Simulation summary

* HfTiMnCo in F-43m: r²SCAN Hf 5d projected DOS at the Fermi level (states/eV per Hf atom) 0.21, Ti 3d projected DOS at the Fermi level (states/eV per Ti atom) 0.29, Mn 3d projected DOS at the Fermi level (states/eV per Mn atom) 0.34, Co 3d projected DOS at the Fermi level (states/eV per Co atom) 0.19